DFT results

ordered SnCdSe0.5Te1.5 (Pm, monoclinic), constrained to the Sn2Ge2SeTe3 lattice / DFT (PBEsol) / theoretical bandgap: 0.00 eV